Simulation summary

orthorhombic RbAgZnSe₂ (space group Cmme); HISS; K_0: 19 GPa
orthorhombic Sr₄AlGa₃O₁₀ (space group Fmm2); DFT-PBEsol; K_0: 121 GPa
rhombohedral La₂Ru₃Mn (space group R3̄m); DFT-PBEsol; K_0: 138 GPa
orthorhombic Ti₃Ru (space group Immm); DFT-PBEsol; K_0: 158 GPa
monoclinic Al₅N₂AsSb₂ (space group Cm); DFT-PBEsol; K_0: 83 GPa
cubic Zr₆PtIn (space group Pm3̄); PET-MAD-S 1.6 (machine-learned potential); K_0: 99 GPa
trigonal In₅GaSe₃S₃ (space group P3m1); rVV10; K_0: 30 GPa
Zr2GaC (space group R3m); DFT-PBEsol; K_0: 134 GPa
Zn7S2Te5 (space group R3m); Stillinger-Weber (force field); K_0: 78 GPa
TaTi2Ru (space group P4/mmm); DFT-PBEsol; K_0: 187 GPa
CaMgBi (space group I4/mmm); BEEF-vdW; K_0: 35 GPa
rhombohedral Y₂TeH₄ (space group R3̄m); DFT-PBEsol; K_0: 81 GPa